Computed values

single Ir adatom on 3% biaxially tensile-strained Cu(111) by transition-state theory on PBEsol with r2SCAN+rVV10's prefactor (remark: not checked against measurements; functionals disagree on its spin; only a scale, as the barrier is under 3 kT) => site-to-site jump frequency per path along the easiest direction at 100 °C 1.1e+11 s⁻¹, site-to-site jump frequency per path along the easiest direction at 250 °C 2.4e+11 s⁻¹, site-to-site jump frequency per path along the easiest direction at 400 °C 3.7e+11 s⁻¹
Co/Mo(110) (single adatom) by transition-state theory on r2SCAN+rVV10 (remark: this method missed its lab check on barriers; functionals disagree on its spin) => site-to-site jump frequency per path along the easiest direction at 25 °C 750000 s⁻¹, site-to-site jump frequency per path along the easiest direction at 100 °C 1.5e+07 s⁻¹, site-to-site jump frequency per path along the easiest direction at 250 °C 4.8e+08 s⁻¹, site-to-site jump frequency per path along the easiest direction at 400 °C 3.2e+09 s⁻¹